LiBeAs (P4/nmm), under uniaxial strain of +2% in the [100] direction, other dimensions fixed
functional: GLLB-SC
hole mass (harmonic mean over directions): 0.323 m_e

trigonal Se (P3121), +1% axial strain in the [11-20] direction
functional: PBE+D3+SOC
remark: doubtful: it relaxed to a cell whose proportions differ from the given one's by over 8%
hole mass (harmonic mean over directions): 0.170 m_e
energy relative to the unstrained cell: 0.224 meV/atom
uniaxial stress, positive in tension: 0.253 GPa
experiment: unstrained Se (trigonal, P3121): hole mass = 1.4 m_e (density-of-states)

MgCdTe2 (R3m), +0.75% biaxial strain in the (0001) plane
functional: PBE
hole mass (harmonic mean over directions): 0.260 m_e

Mg3Zn5O8 (Cm), -2.25% biaxial (100) strain at constant perpendicular cell length
functional: LDA
hole mass (harmonic mean over directions): 0.713 m_e

zinc-blende GaN (F-43m)
functional: LDA
hole mass (harmonic mean over directions): 0.351 m_e
experiment: GaN (hexagonal, P63mc): hole mass = 0.8 m_e (300 K)

Ge5Si7 (Pmm2)
functional: AM05
hole mass (harmonic mean over directions): 0.163 m_e

TiMoN2O2 (C2/m), +1% biaxial (010) strain at constant perpendicular cell length
functional: GLLB-SC
remark: doubtful
hole mass (harmonic mean over directions): 2.413 m_e

FeGa3 (P42/mnm), +2.4% biaxial strain in the (001) plane
functional: PBEsol
remark: doubtful: the gap is so narrow that the bands may be inverted
hole mass (harmonic mean over directions): 0.595 m_e

TiSiC2 (Cm), on the lattice of HfSiC2
functional: TPSS
hole mass (harmonic mean over directions): 1.633 m_e

Ba2CaHf3O9 (Amm2), under uniaxial strain of +2.4% in the [100] direction, other dimensions fixed
functional: PBE
remark: doubtful
hole mass (harmonic mean over directions): 1.361 m_e
energy relative to the unstrained cell: 7.181 meV/atom

monoclinic ZrO2 (P21/c), +2.25% biaxial strain in the (001) plane
functional: AM05
remark: doubtful
hole mass (harmonic mean over directions): 2.381 m_e

PbGe4Se3Te2 (R3m), +1.2% biaxial strain in the (0001) plane
functional: optB88-vdW
hole mass (harmonic mean over directions): 0.372 m_e
energy relative to the unstrained cell: 1.829 meV/atom
mean in-plane stress, positive in tension: 0.873 GPa

MgZnSc4O8 (F-43m), on the lattice of MgZnIn4O8
functional: mBJ
hole mass (harmonic mean over directions): 1.579 m_e

SnCdSe2 (R3m)
functional: LDA
hole mass (harmonic mean over directions): 0.694 m_e

alpha-quartz SiO2, +1% biaxial (0001) strain at constant perpendicular cell length
functional: r2SCAN
remark: doubtful: the differences between the cells may be largely numerical noise or rounding
hole mass (harmonic mean over directions): 3.247 m_e

Sr3HfTi2O9 (P4/mmm)
functional: PBE
hole mass (harmonic mean over directions): 1.242 m_e